{"compound": "Al(CH3CH(CH2)CH3)3Br* on Al-terminated Al3Ta(110)", "method": "rev-vdW-DF2", "remark": "this method missed its lab check", "formation energy (against Al(s), HBr(g), CH4(g) and H2(g)) [eV]": 4.87}
{"compound": "anatase TiO2:Ba,H (1 Ba replacing Ti, 2 interstitial H, 16-formula-unit cell)", "system": "lowest-energy configuration found, zero stress", "method": "HSE06 on r2SCAN+rVV10 geometries", "remark": "the same calculation in r2SCAN+rVV10 missed its lab check; the rutile cell is partly reconstructed; the rutile cell can't hold a distortion that may lower it; these methods wrongly put other TiO2 phases below rutile", "energy relative to the rutile phase [meV per formula unit]": -142.5}
{"compound": "hydroxylated m-ZrO2(-111) with 4.5 bridging OH/nm²", "system": "reaction Ru(tmm)(CO)3 → Ru(tmm)(CO)2* + CO (Ru(tmm)(CO)3 = tricarbonyl(trimethylenemethane)ruthenium) at a full inhibitor layer of bis(dimethylamino)dimethylsilane (bound by SiMe2(NMe2)2 + H* → SiC4H12N* + C2H7N; 2.3 per nm²), less one molecule per cell,, 1.33 nm² supercell, gas pressure 10 Pa", "method": "transition-state theory on HSE06-D3(BJ)//r2SCAN+rVV10", "remark": "not checked against measurements; an unconfirmed saddle; with estimated vibrations", "log10 of the net rate per site in s⁻¹, ignoring competing reactions (150 °C)": -7.6, "log10 of the net rate per site in s⁻¹, ignoring competing reactions (250 °C)": -6.2, "log10 of the net rate per site in s⁻¹, ignoring competing reactions (350 °C)": -5.2}
{"compound": "appearance of Ag⁺ from gas-phase AgH under electron impact (co-products: H + 2 e⁻)", "method": "r2SCAN-D4//ωB97X-D3(BJ)", "remark": "not checked against measurements", "thermochemical threshold energy at 0 K [eV]": 10.12}
{"compound": "TiO2 in the rutile structure with Ga on 2 of the Ti sites and 1 O site left vacant in 8 formula units", "system": "pseudomorphic (110) film on SnO2, lowest-energy arrangement identified, space group P1, parent rutile axes, a ≤ b", "method": "PBEsol", "remark": "not checked against measurements; for one orientation of the dopants; the cell is polar, so this may be a frozen ferroelectric's response; undoped rutile TiO2 comes out much too soft; includes local shifts around the defects", "ionic polarization from formal charges [μC/cm²]": 27.8}
{"compound": "OH-terminated a-SiO2, 4.1 OH/nm²", "system": "etch step (*O)3Si(OH) + HF(g) + HF(g) → (*O)3SiF + HF(g) + H2O(g) (HF replacing OH, with a second HF as the proton's relay), site with one Si atom initially bonded to four O atoms (1.60, 1.63, 1.64, 1.64 Å), 1.45 nm² surface cell", "method": "ωB97M-V//r2SCAN+rVV10", "remark": "r2SCAN+rVV10 missed its lab check on barriers; one patch of a glass that a learned potential made; one site of one small amorphous model; the surface is metastable, as it has a lower form", "activation barrier (from the adsorbed state) [eV]": 0.80, "transition-state energy (relative to the separated reactants) [eV]": -0.35, "reverse barrier (from the adsorbed products) [eV]": 1.12, "overall barrier (largest rise from any state to a later one, desorption included) [eV]": 1.20}
{"compound": "originally adsorbate-free amorphous HfO2 following an uptake of 0.8 HF per nm²", "system": "1.20 nm² slab cell", "method": "r2SCAN+rVV10", "remark": "from a provisional projection; one patch of a glass that a learned potential made", "mean ICOHP of the intact back bonds to O before the modification (surface Hf bonded to 1 F of the added atoms) [eV]": -5.54, "mean ICOHP of the intact back bonds to O after the modification (surface Hf bonded to 1 F of the added atoms) [eV]": -4.49}
{"compound": "inward B diffusion at stepped Mo(321)", "system": "1.8 B/nm², most stable surface site → most stable subsurface site within the top 2.15 Å", "method": "rev-vdW-DF2", "remark": "not checked against measurements", "overall barrier (without zero-point energy) [eV]": 2.12, "zero-point correction to the barrier [eV]": 0.01, "rate prefactor (300 °C) [s⁻¹]": 4.5e+12}
{"compound": "BuOH adsorbed on bare TiN(100)", "system": "not dissociated, surface concentration 0.86E14 cm-2", "method": "rev-vdW-DF2", "remark": "the same calculation in r2SCAN+rVV10 missed its lab check", "adsorption energy (negative if bound) [eV]": -0.94}
{"compound": "surface-bound Al(CH3)ClI on aluminum-terminated θ-CuAl2(001)", "method": "detailed balance with unit sticking on RPBE//rev-vdW-DF2", "remark": "the same calculation in rev-vdW-DF2 missed its lab check on binding energies", "log10 of the desorption rate constant in s⁻¹ (200 °C)": 7.1, "log10 of the desorption rate constant in s⁻¹ (300 °C)": 8.9, "log10 of the desorption rate constant in s⁻¹ (400 °C)": 10.1}
{"compound": "amorphous Ta2O5 with 4.7 OH per nm²", "system": "reaction O-H* + Ru(chd)(CO)3 → O-Ru(CO)3(chd·H)* (Ru(chd)(CO)3 = tricarbonyl(1,3-cyclohexadiene)ruthenium), 1.27 nm² cell", "method": "HSE06-D3(BJ)//r2SCAN+rVV10", "remark": "not checked against measurements; one patch of a glass that a learned potential made; other bonds change too; the slab has a lower form", "reaction energy (from the separated reactants to the adsorbed products) [eV]": -0.73}
{"compound": "clean (0001) surface of ruthenium", "system": "reaction Ru(tmm)(CO)3 → Ru(tmm)(CO)2* + CO* (Ru(tmm)(CO)3 = tricarbonyl(trimethylenemethane)ruthenium) at a full inhibitor layer of benzotriazole (bound by benzotriazole → C6H5N3*; 1.9 per nm²), less one molecule per cell,, 1.57 nm² supercell, gas pressure 10 Pa", "method": "transition-state theory on rev-vdW-DF2//r2SCAN+rVV10", "remark": "not checked against measurements; the product can fall back, so it assumes a further step that takes 1 s; with estimated vibrations", "log10 of the net rate per site in s⁻¹, ignoring competing reactions (150 °C)": 3.1, "log10 of the net rate per site in s⁻¹, ignoring competing reactions (250 °C)": 2.5, "log10 of the net rate per site in s⁻¹, ignoring competing reactions (350 °C)": 2.1}
{"compound": "H-terminated Si(001)-(2×1) stepped surface whose SB step edges are not rebonded", "system": "reaction PH3(g) + H* → PH2* + H2(g) (exchange with a surface group; the two bonds swap partners) at a surface Si atom at a step's edge, in-plane supercell area 4.73 nm²", "method": "ωB97M-V//r2SCAN+rVV10", "remark": "not checked against measurements", "activation barrier (from the adsorbed state) [eV]": 2.62, "transition-state energy (relative to the separated reactants) [eV]": 2.35, "reverse barrier (from the adsorbed products) [eV]": 2.47, "overall barrier (largest rise from any state to a later one, desorption included) [eV]": 2.62}
{"compound": "monoclinic (P21/c) HfO2 with Cd on 3.12% of the cation sites and compensating vacancies on 1.56% of the O sites", "system": "stress-free, one quasi-random Hf31CdO63 cell", "method": "r2SCAN+rVV10", "remark": "not checked against measurements", "Hill bulk modulus [GPa]": 193, "Hill shear modulus [GPa]": 99}
{"compound": "electron-attachment-induced cleavage of vapor-phase AsO2F into neutral AsOF and the atomic oxygen anion", "method": "B2GP-PLYP-D3(BJ)//ωB97X-D3(BJ)", "remark": "not checked against measurements", "thermochemical threshold energy at 0 K [eV]": 1.21}
{"compound": "2H-AlN", "system": "Sb_Al defect, defects of charge +2 at 1×10²⁰ cm⁻³, no scattering by free electrons or holes, mean over crystal directions", "method": "PBEsol (partly with r2SCAN force constants) + T-matrix and Boltzmann transport", "remark": "the same calculation in r2SCAN missed its lab check on dopants that give free carriers; the defect's scattering is probably a little low", "lattice thermal conductivity at 300 K (free paths limited by boundaries to 20 nm) [W/(m K)]": 27.1, "lattice thermal conductivity at 300 K (free paths limited by boundaries to 100 nm) [W/(m K)]": 53.1, "lattice thermal conductivity at 300 K (free paths limited by boundaries to 1000 nm) [W/(m K)]": 79.6}